Calculated properties

At the r2SCAN+rVV10 level, an N atom (in C12H33HfN4; bonded to H, 2 C and Hf; donating an H bond to O) of reacted Hf(NEtMe)4 (turned into C12H33HfN4 (with H from the slab, on O)) on hydroxylated bixbyite In2O3(111), with 3.4 bridging OH per nm² (coverage 0.56 per nm²) (remark: other products may be lower) shows a bond distance R(N–H) of 1.05 Å, a shortest N–C bond of 1.48 Å, a longest N-C bond distance of 1.49 Å, a bond distance R(N–Hf) of 2.35 Å, a hydrogen-bond distance from the donated H to the O acceptor of 1.74 Å and a z coordinate relative to the highest non-hydrogen atom of the slab without adsorbate of 2.0 Å. At the r2SCAN+rVV10 level, an N atom (bonded to 2 H and C, and to Ti of the surface) of intact adsorbed BuNH2 on (001)-oriented anatase TiO₂ after surface hydroxylation (4.7 × 10¹⁴ terminal OH groups/cm²) (coverage 0.78 per nm²) (remark: the real surface's full reconstruction is left out; at best metastable, as a reacted form is lower) shows a bond distance R(N–H) of 1.02 Å, a bond distance R(N–C) of 1.48 Å, a bond length between adsorbate N and surface Ti of 2.25 Å and a z coordinate relative to the highest non-hydrogen atom of the slab without adsorbate of 0.5 Å. According to r2SCAN+rVV10, an N atom (in C12H33HfN4; bonded to H, 2 C and Hf) of reacted Hf(NEtMe)4 (turned into C12H33HfN4 (with H from the slab, on Ga and O)) on amorphous InGaZnO4 with 6.9 OH per nm² (coverage 0.43 per nm²) (remark: one small patch, and a learned potential made the glass; the surface is metastable, as it has a lower form; other products may be lower) has a bond distance R(N–H) of 1.02 Å, a bond distance R(N–C) of 1.48 Å, a bond distance R(N–Hf) of 2.41 Å and a z coordinate relative to the highest non-hydrogen atom of the slab without adsorbate of 1.2 Å. According to r2SCAN+rVV10, a surface N atom (bonded to H and Si, and to Si of the adsorbate; donating an H bond to N; 0.1 Å above the adsorbate-free surface's top heavy atom) beside the adsorbed product of the step N-SiH(NMe2)2* + H → N-Si(NMe2)2* + H2 (earlier: SiH(NMe2)3 binds at N-H and loses NMe2 as HNMe2) on NH₂/NH-terminated β-Si₃N₄(0001) with 6.0 NH₂ nm⁻² and 6.0 NH nm⁻² (coverage 0.67 per nm²) (remark: the product may have lower forms) has a bond distance R(N–H) of 1.02 Å, a bond distance R(N–Si) of 1.73 Å, a d(N–Si_ads) of 1.72 Å and a hydrogen-bond distance from the donated H to the N acceptor of 2.16 Å. According to r2SCAN+rVV10, an N atom (bonded to 2 H and C, and to Al of the surface; donating an H bond to O) of intact adsorbed (3-aminopropyl)triethoxysilane on amorphous Al2O3 with 7.2 OH per nm² (coverage 0.45 per nm²) (remark: one small patch, and a learned potential made the glass; the surface is metastable, as it has a lower form) has a bond distance R(N–H) of 1.02 Å, a bond distance R(N–C) of 1.48 Å, a bond length between adsorbate N and surface Al of 2.01 Å, a hydrogen-bond distance from the donated H to the O acceptor of 2.07 Å and a z coordinate relative to the highest non-hydrogen atom of the slab without adsorbate of 0.1 Å. According to r2SCAN+rVV10, an N atom (in a molecule with no bond to the surface; bonded to 2 H and C; accepting an H bond from O) of intact adsorbed ethylenediamine on α-cristobalite SiO2(101) with 4.9 single silanols per nm² (coverage 0.61 per nm²) has a bond distance R(N–H) of 1.01 Å, a bond distance R(N–C) of 1.48 Å, a d(H···A) of the H-bond accepted from O of 1.66 Å and a z coordinate relative to the highest non-hydrogen atom of the slab without adsorbate of 1.8 Å.